Simulation summary

Calculations on HgZnSeTe (P3m1) with GGA-PBEsol yield a lowest optical phonon at the zone centre (negative if imaginary) of 30.84 cm⁻¹.

Calculations on Ge3Sn (R3m) with DFT-LDA yield an energy of formation of 0.0 eV per atom.